InGaZnO4 in a low-density amorphous state at 4.75 g/cm³, O atom (bonded to 2 In and 1 Ga at 1.84 to 2.16 Å), defect-free, quenched sample 8
functional: r2SCAN with semicore states
remark: such values missed their lab check; a learned potential made the glass
C_Q(¹⁷O): 3.63 MHz

amorphous SiO2 with 4.1 OH per nm², reaction [C2H3O2]* + HfCp2Cl2 → Cl* + [C2H3O2]Hf(C5H5)2Cl (HfCp2Cl2 = dichlorobis(cyclopentadienyl)hafnium) at a full inhibitor layer of acetic acid (bound by AcOH + OH* → C2H3O2* + H2O; 3.4 per nm²), less one molecule per cell,, 1.45 nm² cell, gas at 10 Pa
functional: transition-state theory on ωB97M-V//r2SCAN+rVV10
remark: not checked against measurements; one patch of a glass that a learned potential made; the slab has a lower form; with estimated vibrations
log10 of the surface reaction rate constant relative to the adsorbed state, k in s⁻¹, T = 250 °C: -10.7

Ru(10-10) with adsorbed AlCl3 and no other surface species or termination layer, coverage 1.09 per nm², intact
functional: r2SCAN+rVV10
slab deformation energy: 0.17 eV
adsorbate deformation energy: 1.51 eV
interaction term of the adsorption energy, with adsorbate and surface in their deformed geometries: -5.34 eV
E_c^nl contribution to E_ads: -0.61 eV
ΔZPE of adsorption: 0.01 eV
highest adsorbate harmonic frequency: 412 cm-1

non-crystalline Si3N4 with 4.3 surface NH2 and 4.3 surface NH per square nanometer, reaction N-H* + IiPr → N* and (IiPr·H)* (IiPr = 1,3-diisopropylimidazol-2-ylidene), 2.33 nm² cell, gas at 10 Pa
functional: transition-state theory on ωB97M-V//r2SCAN+rVV10
remark: r2SCAN+rVV10 missed its lab check on sticking probabilities; its edge-sharing tetrahedra may be unusually reactive; one patch of a glass that a learned potential made; the slab has a lower form
E_a(from adsorbed state, 250 °C) in the Arrhenius rate law: 0.51 eV
log10 of the surface reaction rate constant relative to the adsorbed state, k in s⁻¹, T = 250 °C: 7.4
log10(k_rev/s⁻¹) at 250 °C: 11.3
log10 of the gross forward rate per site in s⁻¹ at 250 °C, not corrected for the reverse reaction: 3.9